compound & case & method & remark & net spin on the atom (in its Voronoi cell) [electrons] \\
\hline
Si & substitutional Mn impurity, charge +1, spin 1, about Td symmetry, nucleus: Mn with 4 Si at 2.48 to 2.49 Å, part of the defect and with the most spin & PBEsol on HSE06 geometries & may be spin-contaminated & 3.234 \\